Simulation summary

According to DFT-r2SCAN, titanium diffusing by the vacancy mechanism in Hf (P6$_3$/mmc, No. 194) (replacing hafnium, with a hafnium-site vacancy as its partner) (remark: this method missed its lab check on differences between solutes) has an activation energy for diffusion including vacancy formation, thermal equilibrium vacancies of 3.43 eV and a Q at fixed vacancy concentration of 0.91 eV.

According to RPBE on r²SCAN geometries, Zn migration by the vacancy mechanism in RhAl (Pm-3m) (on Al's site, paired with a vacancy of Al, rich limits set by the pure elements or spontaneous vacancies, ignoring other compounds) (remark: the same calculation in r2SCAN missed its lab check; diffusion in real samples may be far faster) has an E$_a$ for diffusion, equilibrium c$_v$, Rh-rich of 1.98 eV and an E$_a$ for diffusion, equilibrium c$_v$, Al-rich of 3.57 eV.

At the optB86b-vdW on r²SCAN geometries level, tin diffusing by the vacancy mechanism in Al$_2$Au (Fm$\bar{3}$m, No. 225) (Al sublattice, paired with V_Al, rich limits at the elemental references or the onset of spontaneous vacancy formation, other compounds not considered) (remark: the same calculation in r2SCAN missed its lab check; diffusion in real samples may be far faster) shows an E$_a$ for diffusion, equilibrium c$_v$, Au-rich of 1.64 eV and an E$_a$ for diffusion, equilibrium c$_v$, Al-rich of 2.31 eV.

At the PBEsol on r²SCAN geometries level, Hf migration by the vacancy mechanism in TaC (Fm-3m) (on Ta's site, paired with a vacancy of Ta, rich limits set by the pure elements or spontaneous vacancies, ignoring other compounds) (remark: the same calculation in r2SCAN missed its lab check; diffusion in real samples may be far faster) shows an E$_a$ for diffusion, equilibrium c$_v$, Ta-rich of 8.99 eV and an E$_a$ for diffusion, equilibrium c$_v$, C-rich of 8.56 eV.

According to PBEsol on r²SCAN geometries, Mn migration by the vacancy mechanism in HfC (Fm-3m) (on Hf's site, paired with a vacancy of Hf, rich limits set by the pure elements or spontaneous vacancies, ignoring other compounds) (remark: the same calculation in r2SCAN missed its lab check; a lower path may be missing; diffusion in real samples may be far faster) has an E$_a$ for diffusion, equilibrium c$_v$, Hf-rich of 11.88 eV and an E$_a$ for diffusion, equilibrium c$_v$, C-rich of 10.66 eV.

At the PBEsol on r²SCAN geometries level, Co migration by the vacancy mechanism in RuSi (Pm-3m) (on Si's site, paired with a vacancy of Si, rich limits set by the pure elements or spontaneous vacancies, ignoring other compounds) (remark: the same calculation in r2SCAN missed its lab check; a structure wasn't relaxed in its final electronic state; may not be converged with the cell's size; diffusion in real samples may be far faster) shows an E$_a$ for diffusion, equilibrium c$_v$, Ru-rich of 3.26 eV and an E$_a$ for diffusion, equilibrium c$_v$, Si-rich of 4.18 eV.

According to DFT-r2SCAN, gallium diffusing by the vacancy mechanism in CMo (P$\bar{6}$m2, No. 187) (C sublattice, paired with V_C, rich limits at the elemental references or the onset of spontaneous vacancy formation, other compounds not considered) (remark: this method missed its lab check; diffusion in real samples may be far faster) has an E$_a$ for diffusion, equilibrium c$_v$, Mo-rich of 3.76 eV and an E$_a$ for diffusion, equilibrium c$_v$, C-rich of 4.19 eV.

According to DFT-r2SCAN, magnesium diffusing by the vacancy mechanism in Al$_3$Ni$_2$ (P$\bar{3}$m1, No. 164) (Al sublattice, paired with V_Al, rich limits at the elemental references or the onset of spontaneous vacancy formation, other compounds not considered) (remark: this method missed its lab check; an upper bound; diffusion in real samples may be far faster) has an E$_a$ for diffusion, equilibrium c$_v$, Ni-rich of 2.91 eV and an E$_a$ for diffusion, equilibrium c$_v$, Al-rich of 3.97 eV.

According to DFT-r2SCAN, gold diffusing by the vacancy mechanism in CW (P$\bar{6}$m2, No. 187) (W sublattice, paired with V_W, rich limits at the elemental references or the onset of spontaneous vacancy formation, other compounds not considered) (remark: this method missed its lab check; diffusion in real samples may be far faster) has an E$_a$ for diffusion, equilibrium c$_v$, W-rich of 9.58 eV and an E$_a$ for diffusion, equilibrium c$_v$, C-rich of 9.12 eV.

According to optB86b-vdW on r²SCAN geometries, manganese diffusing by the vacancy mechanism in RuTi (Pm$\bar{3}$m, No. 221) (Ti sublattice, paired with V_Ti, rich limits at the elemental references or the onset of spontaneous vacancy formation, other compounds not considered) (remark: the same calculation in r2SCAN missed its lab check; may not be converged with the cell's size; an upper bound; a lower path may be missing; diffusion in real samples may be far faster) has an E$_a$ for diffusion, equilibrium c$_v$, Ru-rich of 4.72 eV and an E$_a$ for diffusion, equilibrium c$_v$, Ti-rich of 6.25 eV.

According to PBEsol on r²SCAN geometries, cadmium diffusing by the vacancy mechanism in AlOs (Pm$\bar{3}$m, No. 221) (Os sublattice, paired with V_Os, rich limits at the elemental references or the onset of spontaneous vacancy formation, other compounds not considered) (remark: the same calculation in r2SCAN missed its lab check; an upper bound; diffusion in real samples may be far faster) has an E$_a$ for diffusion, equilibrium c$_v$, Os-rich of 4.27 eV and an E$_a$ for diffusion, equilibrium c$_v$, Al-rich of 3.57 eV.

At the DFT-r2SCAN level, osmium diffusing by the vacancy mechanism in Al$_3$Sc (Pm$\bar{3}$m, No. 221) (Al sublattice, paired with V_Al, rich limits at the elemental references or the onset of spontaneous vacancy formation, other compounds not considered) (remark: this method missed its lab check; diffusion in real samples may be far faster) shows an E$_a$ for diffusion, equilibrium c$_v$, Al-rich of 3.86 eV and an E$_a$ for diffusion, equilibrium c$_v$, Sc-rich of 3.21 eV.

According to DFT-r2SCAN, Mg migration by the vacancy mechanism in V2AlC (P63/mmc) (on Al's site, paired with a vacancy of Al) (remark: this method missed its lab check; diffusion in real samples may be far faster) has an activation energy for diffusion including the vacancy formation energy relative to bulk aluminum of 3.94 eV.

According to optB86b-vdW on r²SCAN geometries, lanthanum diffusing by the vacancy mechanism in Re (P6$_3$/mmc, No. 194) (replacing rhenium, with a rhenium-site vacancy as its partner) (remark: the same calculation in r2SCAN missed its lab check on differences between solutes; may not be converged with the cell's size) has an activation energy for diffusion including vacancy formation, thermal equilibrium vacancies of 4.01 eV and a Q at fixed vacancy concentration of 0.67 eV.